Simulation summary

1. hydroxylated monoclinic ZrO2(-111), with 4.5 bridging OH per nm², carrying the product of MoCl5 → MoCl4* + Cl*, reaction MoCl4* + H2 → MoHCl3* + HCl, 1.33 nm² supercell: r2SCAN+rVV10 (remark: an unconfirmed saddle; the precursor's own reaction is doubtful; the reference surface relaxed to a lower form) transition-state Bader charge of the reacting Zr atom 2.66 e, transition-state Bader charge of the reacting Mo atom 2.20 e, transition-state Bader charge of the reacting Cl atom -0.56 e